Computed values

| Crystal | Symmetry | System | Theory | Remark | Result |
|---|---|---|---|---|---|
| CSi | F-43m | uniaxial tension along [100] superimposed on a constant hydrostatic tensile stress of 2 GPa, other stress components relaxed, stress and strain relative to the hydrostatic state | r²SCAN | - | dilatation at 1% applied strain in tension 0.5 %; dilatation at 2.5% applied strain in tension 1.4 %; dilatation at 5% applied strain in tension 2.9 %; dilatation at 7.5% applied strain in tension 4.6 %; dilatation at 10% applied strain in tension 6.4 %; dilatation at 12.5% applied strain in tension 8.3 % |
| Si(100)-(2×1) with two Cl atoms per dimer, one at each end | - | surface Si atom (bonded to 3 Si, and to I of the adsorbate; 1.9 Å below the adsorbate-free surface's top heavy atom) beside reacted TiI4 (split into ClI3Ti (with Cl from the slab, with no bond to the surface) and I (on Si)), θ = 0.85 nm⁻² | r2SCAN on r2SCAN+rVV10 geometries | other products may be lower | ground-state partial charge on Si from Bader analysis 0.52 e; QTAIM charge of Si in the presence of the core hole, including the hole's charge -0.94 e |
| AlCo | Pm-3m | He in an interstitial position, most stable position, He coordination: 2 Co | r²SCAN | run without spin, though r2SCAN would give the crystal moments | partial charge on helium from Bader analysis -0.22 e; V_Bader(He) 3.6 Å³ |
| a-GaZnO (Ga:Zn = 2:1) | - | Ga atom (neighbours O at 1.83, 1.84 and 1.89 Å; H at 1.55 Å; nearest metal Ga at 2.88 Å; 1.55 Å from the defect) at interstitial H (charge -1; as H on metal; nearest metals Ga at 1.5 Å, Ga at 2.5 Å, Ga at 2.8 Å, Ga at 3.0 Å and Ga at 3.1 Å) | r2SCAN ΔSCF | not checked against measurements; a learned potential made the glass; usually not the lowest form at this charge; without the cell's charged background, about 0.2 eV higher per unit of positive charge | Ga 2p binding energy relative to the average for gallium in the defect-free film -0.50 eV |
| Os adatom on Au(111) | - | - | r2SCAN+rVV10 | this method missed its lab check on barriers | E_a for hopping along the fast-diffusion direction 0.131 eV; exchange diffusion barrier with a surface atom 0.659 eV |
| amorphous In-Ga oxide (In:Ga = 1:1) | - | 14 O atoms (those within 4 Å of the defect) at an O vacancy holding one H (charge +1; as H on metal; the missing O was bonded to 1 In and 2 Ga; nearest metals Ga at 1.6 Å, In at 2.1 Å, Ga at 2.1 Å, In at 3.5 Å and Ga at 3.7 Å) | r²SCAN | not checked against measurements; a learned potential made the glass; without the cell's charged background, about 0.2 eV higher per unit of positive charge | initial-state ⟨E_B(defect) − E_B(no defect)⟩ for the O 1s level of the same atoms 0.24 eV |
| Sn on Ga's site with added H near the interface of amorphous Al2O3 on β-Ga2O3(-201) | - | 7.0 Å from interface 1 on the β-Ga2O3 side | HISS | one site in one model; its depth differs with its charge; not checked against measurements | binding energy (positive if bound) relative to a free H atom (Fermi level at the VBM of β-Ga2O3) 5.47 eV; binding energy (positive if bound) relative to a free H atom (Fermi level at mid-gap of β-Ga2O3) 2.79 eV; binding energy (positive if bound) relative to a free H atom (Fermi level at the CBM of β-Ga2O3) 0.12 eV |
| the reaction RhCp(CO)2(g) + 1/2 CH3OH(g) → Rh(s) + CpH(g) + 1/2 HCHO(g) + 2 CO(g) | - | - | RPBE//rev-vdW-DF2 | this method missed its lab check, putting depositions too far uphill | ΔE_rxn (electronic) 1.89 eV; reaction free energy at 200 °C with each gas at 1 bar 0.36 eV; reaction free energy at 300 °C with each gas at 1 bar 0.08 eV; reaction free energy at 400 °C with each gas at 1 bar -0.19 eV |